Task: estimate the PBEsol result for Nb2Be17 [R-3m].
Answer: formation energy -0.19 eV per atom

Q: What does r2SCAN give for the (201) surface of PtHg [P4/mmm]?
A: The surface energy is 0.86 J/m².

Task: estimate the r2SCAN result for orthorhombic ZnSb [#58].
Answer: formation energy -0.07 eV per atom
In experiments on ZnSb (Pbca), the formation enthalpy is -4.552 kcal/mol (298 K).

Task: estimate the r2SCAN result for orthorhombic V$_{2}$Mo$_{2}$Fe$_{2}$Si$_{5}$ [#72].
Answer: density 6.51 g/cm³, energy above competing phases 42 meV/atom, cohesive energy 5.25 eV/atom and states at Fermi level 0.63 per eV per atom

Q: What does r2SCAN give for Na3Ti4O8 [R-3m]?
A: The density is 3.82 g/cm³, the energy above competing phases is 21 meV/atom, the cohesive energy is 5.82 eV/atom and the states at Fermi level is 0.39 per eV per atom.

Task: estimate the r2SCAN result for orthorhombic AuZn$_{2}$ [#62].
Answer: volume 15.5 Å³ per atom

Task: estimate the rev-vdW-DF2 result for cubic NF$_{3}$ [#217].
Answer: formation energy -0.52 eV per atom

Task: estimate the r2SCAN+U result for the (100) surface of Nb2Mo2O11 [P-1].
Answer: surface energy 0.52 J/m²

Task: estimate the r2SCANh result for triclinic Bi$_{6}$ThO$_{12}$ [#1].
Answer: net magnetic moment 0.00 μB per atom

Q: What does r2SCAN+rVV10 give for rhombohedral MgGa$_{2}$Se$_{4}$ [#166]?
A: The shear modulus is 21 GPa and the Young's modulus is 52 GPa.

Task: estimate the r2SCAN+rVV10 result for cubic NaSbSe$_{2}$ [#227].
Answer: formation energy -0.72 eV per atom

Task: estimate the r2SCAN result for the (011) surface plane of lithium gold aluminum arsenide Li₂AuAlAs₂ [Pna2₁, no. 33].
Answer: surface energy 0.49 J/m²

Task: estimate the r2SCAN result for the (12$\bar{3}$1) facet of trigonal VMo$_{2}$ [#164].
Answer: work function 4.01 eV

Q: What does r2SCAN give for CsCl-type ZrCo?
A: The largest atomic moment is 1.50 μB, the magnetisation is 0.35 T, the size of the spin polarisation at Fermi level is 56 % and the lead of parallel spins over the best other order is 17 meV per magnetic atom.

Q: What does r2SCAN give for monoclinic Li$_{3}$BC$_{2}$ [#12]?
A: The width of the clear window above the lowest plasmon is 0.40 eV, the width of the hyperbolic range of photon energy is 2.31 eV, the chroma C* is 1, the lightness L* is 83, the redness a* is -1 and the yellowness b* is 1.

Q: What does AMSET without the carriers' screening of phonons (r2SCAN's bands fitted to HSE06's, with spin-orbit coupling) give for trigonal CaZn$_{2}$As$_{2}$ [#164] (temperature: 600, bands: hse06, carriers: electrons, doping: 19)?
A: The Seebeck coefficient with 10¹⁹ electrons per cm³ at 600 K by AMSET is -387 μV/K, the peak power factor with electrons at 600 K by AMSET is 36.6 μW/(cm K²), the peak power factor with electrons at 600 K by AMSET along the best axis is 51.7 μW/(cm K²), the ratio of the best axis's peak power factor with electrons at 600 K by AMSET to the worst axis's at that doping is 8.0 and the peak figure of merit with electrons at 600 K for an assumed lattice is 1.14.